Relaxed structures from a DFT study of the aqueous cleavage of the Si-C bond of SiF3-CH2CH2SiH3 (a cluster model of SiC or SiCO) by HF2⁻; 3 further explicit waters

They can include metastable forms and fragments. Learned potentials proposed many of the starting structures.

The products' complex (2 C, 5 F, 14 H, 3 O and 2 Si atoms, charge -1, singlet), relaxed in B3LYP-D4 in a continuum of water:
26
pbc="F F F"
F 0.172 -0.168 3.042
Si 0.897 1.162 2.289
F 1.908 1.325 3.566
F -0.519 1.976 2.38
C -1.457 -0.759 -1.376
C -2.115 0.103 -0.288
Si -2.052 1.943 -0.643
F 1.615 2.495 1.551
F 2.401 0.663 -1.124
O 1.301 0.228 0.968
O 0.912 -2.376 0.67
O 2.116 -2.04 -1.784
H -1.947 -0.619 -2.353
H -1.513 -1.832 -1.128
H -3.176 -0.176 -0.164
H -1.638 -0.078 0.689
H -2.722 2.234 -1.943
H -0.652 2.431 -0.749
H -2.75 2.731 0.407
H 2.984 -2.462 -1.875
H 1.075 -0.747 0.97
H 1.941 0.539 -0.221
H -0.02 -2.6 0.525
H 1.32 -2.381 -0.231
H -0.392 -0.506 -1.502
H 2.309 -1.086 -1.674

An intermediate (2 C, 5 F, 14 H, 3 O and 2 Si atoms, charge -1, singlet), relaxed in B3LYP-D4 in a continuum of water:
26
pbc="F F F"
F -2.161 -1.408 0.43
Si -2.582 0.139 0.007
F -3.259 -0.493 -1.428
F -4.073 0.662 0.459
C -1.352 1.232 -0.881
C -0.055 0.449 -1.211
Si 1.255 1.487 -2.057
F -2.014 0.627 1.589
F 2.272 0.663 1.643
O 2.58 -1.683 0.169
O 0.294 -0.198 2.689
O 0.26 -2.582 1.407
H -1.111 2.108 -0.258
H -1.806 1.612 -1.811
H 0.394 0.036 -0.294
H -0.275 -0.419 -1.857
H 0.754 2.023 -3.352
H 2.481 0.688 -2.333
H 1.64 2.646 -1.207
H 1.397 0.333 2.101
H 2.566 -0.796 0.586
H 2.529 -1.51 -0.784
H -0.527 0.201 2.318
H 0.276 -1.132 2.344
H -0.522 -2.337 0.882
H 1.04 -2.346 0.85

The reactants' complex (2 C, 5 F, 14 H, 3 O and 2 Si atoms, charge -1, singlet), relaxed in B3LYP-D4 in a continuum of water:
26
pbc="F F F"
F -1.29 -1.008 2.8
Si -1.803 -0.815 1.293
F -2.913 -2.004 1.229
F -2.782 0.45 1.182
C -0.652 -1.164 -0.097
C -1.209 -0.678 -1.458
Si -0.104 -1.129 -2.906
F -0.311 1.123 1.638
F -1.059 2.423 3.454
O 2.174 0.224 1.917
O 0.517 2.482 -0.562
O 2.931 0.976 -0.627
H 0.333 -0.724 0.104
H -0.515 -2.26 -0.107
H -2.209 -1.103 -1.651
H -1.335 0.418 -1.453
H 1.266 -0.582 -2.71
H 0.011 -2.607 -3.03
H -0.65 -0.59 -4.179
H -0.741 1.865 2.675
H 2.123 -0.734 2.05
H 1.233 0.525 1.868
H 0.141 2.026 0.222
H 1.375 2.025 -0.694
H 2.752 0.238 -1.231
H 2.72 0.624 0.272

An intermediate (2 C, 5 F, 14 H, 3 O and 2 Si atoms, charge -1, singlet), relaxed in B3LYP-D4 in a continuum of water:
26
pbc="F F F"
F 2.081 -2.041 0.759
Si 0.602 -1.517 0.063
F -0.868 -1.005 -0.854
F 1.202 -2.072 -1.497
C -0.178 -0.876 1.7
C -0.316 0.649 1.896
Si -1.208 1.119 3.471
F 1.354 0.015 -0.346
F -0.088 -3.081 0.253
O -0.761 0.604 -2.766
O 0.541 2.307 -1.364
O 1.177 -0.711 -3.764
H -1.18 -1.336 1.778
H 0.396 -1.298 2.546
H 0.673 1.138 1.905
H -0.863 1.105 1.051
H -0.502 0.584 4.67
H -2.591 0.563 3.491
H -1.321 2.597 3.645
H 0.887 1.544 -0.839
H -0.012 0.139 -3.304
H -0.907 -0.049 -1.996
H -0.015 2.813 -0.75
H -0.313 1.404 -2.302
H 0.954 -1.311 -4.492
H 1.255 -1.283 -2.957
